OsSb$_{2}$O$_{7}$ [P2$_{1}$/c] by r2SCAN+rVV10 → ρ 8.14 g/cc, formation energy ΔE$_{cp}$ relative to the most competing phases 19 meV/atom, atomisation energy per atom 4.78 eV atom⁻¹, N(E$_{F}$) 0.08 per eV per atom